First-principles data

Crystal  Symmetry  Case  Method  Remark  Result
4H-SiC  P6_3mc, hexagonal  interstitial ruthenium atom (Ru(i)), in its lowest form at each charge  DD-r2SCAN  not checked against measurements  minimum principal component of the elastic dipole tensor, charge state +2, Fermi level at the valence band maximum (positive for expansion) 6.3 eV; second-largest principal value of the elastic dipole tensor P_ij at q = +2 with the Fermi level at the valence band edge (positive sign for expansion) 21.6 eV; largest principal value of the elastic dipole tensor in charge state +2 with the Fermi level at the VBM (positive for lattice expansion) 21.6 eV
alpha-Al2O3  R-3c  vacancy of Al, net spin 3 μB at charge 0 and 2 μB at charge -1  r2SCAN + one-dimensional multiphonon theory with HSE06 coupling  the spin is unsure; from an extrapolated curve; other routes probably dominate; such values missed their lab check badly, and real capture can be far faster  hole capture cross-section σ_p at 300 K via direct multiphonon emission, defect charge q = -1 before capture 1.9e-16 cm²
cyclo[CCHCHCH(O)CHCH]* + * → cyclo[CCCHCH(O)CHCH]* + H* over Ru(10-15)  -  -  harmonic transition-state theory on optB88-vdW//rev-vdW-DF2  the same calculation in rev-vdW-DF2 missed its lab check on barriers  log₁₀ of the forward rate constant k_f (s⁻¹) at 200 °C 5.9; log₁₀ of the forward rate constant k_f (s⁻¹) at 300 °C 7.2; log₁₀ of the forward rate constant k_f (s⁻¹) at 400 °C 8.1; lg(k_rev/s⁻¹) at 300 °C, site-normalised, unit coverages 6.0
amorphous TiO2 with 4.1 OH/nm²  -  dichlorobis(cyclopentadienyl)hafnium adsorbed, 1.46 nm² cell  transition-state theory on HSE06-D3(BJ)//r2SCAN+rVV10  not checked against measurements; one patch of a glass that a learned potential made  k_B T² d ln k_des/dT for molecular desorption at 250 °C 1.53 eV; lg(k_des/s⁻¹), molecular desorption, T = 150 °C 0.7; lg(k_des/s⁻¹), molecular desorption, T = 250 °C 4.2; lg(k_des/s⁻¹), molecular desorption, T = 350 °C 6.5; lg(k_des/s⁻¹), molecular desorption, T = 450 °C 8.2
methyl-terminated amorphous SiO2 with residual OH (2.8 Si-CH3 and 1.4 OH per nm²), a model of SiOCH  -  reaction O-H* + SiMe3Cl → O-SiMe3* + HCl (SiMe3Cl = chlorotrimethylsilane), 1.45 nm² cell  r2SCAN+rVV10  this method missed its lab check on barriers; one patch of a glass that a learned potential made; the slab may have a lower form  activation barrier from the adsorbed state 1.38 eV; saddle-point energy relative to the isolated reactants 0.77 eV
beta-Si3N4  P6_3/m, hexagonal  interstitial hydrogen atom (H(i)), net spin 0 μB at charge +1 and 1 μB at charge 0, in a metastable form at charge 0  HSE06  one charge is never the lowest (negative U)  mass-weighted displacement ΔQ between charge states +1 and 0 2.01 amu^½ Å; max. atomic displacement, +1/0 0.18 Å
H-passivated Si(111) (one H per top Si atom) in which 0.9 H/nm² have been swapped for F  -  removal of one surface atom as SiF(g), 1.15 nm² cell  rev-vdW-DF2//r2SCAN+rVV10  not checked against measurements; an upper bound  energy of removal at the most favourable site found, using surface ligands where any are needed 5.68 eV
Au(111) with 3.4 Br/nm² on the terrace  -  etch step *AuBr + *Br → AuBr2(g) (the Au is an adatom, and takes Br from the terrace), 1.16 nm² cell  r2SCAN+rVV10  -  Bader charge of the reacting Br atom at the transition state -0.33 e